Simulation summary

Task: estimate the DFT (r2SCAN) result for Br4 Cl2 Li3 Sc1 (C2).
Answer: principal EFG component Vzz at the Sc site -0.50 ×10²¹ V/m², (Vxx − Vyy)/Vzz at the Sc site 0.37, absolute value of the nuclear quadrupole coupling constant of scandium 2.69 MHz, highest Sc NQR frequency 0.567 MHz, principal EFG component Vzz at the Cl site -3.00 ×10²¹ V/m² and (Vxx − Vyy)/Vzz at the Cl site 0.84

Q: What does r2SCAN+rVV10 give for Cs2LiEuI6 (Fm-3m)?
A: The principal EFG component Vzz at the Cs site is -0.32 ×10²¹ V/m², the (Vxx − Vyy)/Vzz at the Cs site is 0.00, the absolute value of the nuclear quadrupole coupling constant of cesium is 0.026 MHz, the highest Cs NQR frequency is 0.006 MHz, the principal EFG component Vzz at the Li site is 0.00 ×10²¹ V/m² and the principal EFG component Vzz at the I site is 12.0 ×10²¹ V/m².

Q: What does DFT (r2SCAN) give for Al1 Ga2 Pd1 Sc4 (R3̄m)?
A: The principal EFG component Vzz at the Pd site is 2.56 ×10²¹ V/m², the (Vxx − Vyy)/Vzz at the Pd site is 0.00, the absolute value of the nuclear quadrupole coupling constant of palladium is 40.8 MHz, the highest Pd NQR frequency is 12.3 MHz, the principal EFG component Vzz at the Ga site is 0.21 ×10²¹ V/m² and the (Vxx − Vyy)/Vzz at the Ga site is 0.00.

Q: What does DFT (r2SCAN) give for Mg1 Sb1 Sc1 (P4/nmm)?
A: The principal EFG component Vzz at the Sc site is 0.83 ×10²¹ V/m², the (Vxx − Vyy)/Vzz at the Sc site is 0.00, the absolute value of the nuclear quadrupole coupling constant of scandium is 4.39 MHz, the highest Sc NQR frequency is 0.941 MHz, the principal EFG component Vzz at the Mg site is -1.76 ×10²¹ V/m² and the (Vxx − Vyy)/Vzz at the Mg site is 0.00.

Q: What does DFT (r2SCAN) give for Fe2 Ga1 La2 (Immm)?
A: The principal EFG component Vzz at the La site is -7.60 ×10²¹ V/m², the (Vxx − Vyy)/Vzz at the La site is 0.96, the absolute value of the nuclear quadrupole coupling constant of lanthanum is 37.8 MHz, the highest La NQR frequency is 7.30 MHz, the principal EFG component Vzz at the Fe site is -3.49 ×10²¹ V/m² and the (Vxx − Vyy)/Vzz at the Fe site is 0.63.

Q: What does r2SCAN+rVV10 give for ZnSnSb2 (P-4m2)?
A: The principal EFG component Vzz at the Zn site is 0.67 ×10²¹ V/m², the (Vxx − Vyy)/Vzz at the Zn site is 0.00, the absolute value of the nuclear quadrupole coupling constant of zinc is 1.98 MHz, the highest Zn NQR frequency is 0.593 MHz, the principal EFG component Vzz at the Sn site is -1.22 ×10²¹ V/m² and the (Vxx − Vyy)/Vzz at the Sn site is 0.00.

Q: What does DFT (r2SCAN) give for Y2NiGe2 (C2/m)?
A: The principal EFG component Vzz at the Ni site is -2.42 ×10²¹ V/m², the (Vxx − Vyy)/Vzz at the Ni site is 0.76, the absolute value of the nuclear quadrupole coupling constant of nickel is 9.48 MHz and the highest Ni NQR frequency is 5.18 MHz.

Task: estimate the r2SCAN+rVV10 result for C12H28N4O2P2 (P-1).
Answer: principal EFG component Vzz at the P site -3.60 ×10²¹ V/m², (Vxx − Vyy)/Vzz at the P site 0.51, principal EFG component Vzz at the O site 7.51 ×10²¹ V/m², (Vxx − Vyy)/Vzz at the O site 0.23, absolute value of the nuclear quadrupole coupling constant of oxygen 4.65 MHz and highest O NQR frequency 1.38 MHz